First-principles data

Formula; Symmetry; Theory; Result
Sc2IrCuAl4; Amm2, #38; r2SCAN; "nearest-neighbour bond length d(Cu–Al) 2.48 angstrom; nearest-neighbour bond length d(Ir–Al) 2.51 angstrom; nearest-neighbour bond length d(Sc–Cu) 2.71 angstrom; nearest-neighbour bond length d(Sc–Ir) 2.73 angstrom"
PrEuCuS3; Pnma, #62; r2SCAN; "nearest-neighbour bond length d(Cu–S) 2.31 angstrom; nearest-neighbour bond length d(Pr–S) 2.88 angstrom; nearest-neighbour bond length d(Eu–S) 2.98 angstrom"
LiCeCuCl6; P-1; r2SCAN; "nearest-neighbour bond length d(Cu–Cl) 2.36 angstrom; nearest-neighbour bond length d(Li–Cl) 2.44 angstrom; nearest-neighbour bond length d(Ce–Cl) 2.66 angstrom"
Ba2Rh3Sn; R-3m, #166; r2SCAN; "nearest-neighbour bond length d(Rh–Sn) 2.74 angstrom; nearest-neighbour bond length d(Ba–Rh) 3.10 angstrom"
SrFeSi; P4/nmm; r2SCAN+rVV10; "nearest-neighbour bond length d(Fe–Si) 2.37 angstrom; nearest-neighbour bond length d(Sr–Si) 3.18 angstrom"
Ca3Ir2Ga2; Pbcm, #57; r2SCAN; "nearest-neighbour bond length d(Ir–Ga) 2.48 angstrom; nearest-neighbour bond length d(Ca–Ga) 2.93 angstrom; nearest-neighbour bond length d(Ca–Ir) 2.95 angstrom"
Cs4CmO4; C2/m, #12; r2SCAN+rVV10; "d_NN(Cm–O) 2.10 angstrom; nearest-neighbour bond length d(Cs–O) 2.73 angstrom"
Ag8SnSe6; Pmn21; r2SCAN; "nearest-neighbour bond length d(Sn–Se) 2.52 angstrom; nearest-neighbour bond length d(Ag–Se) 2.55 angstrom"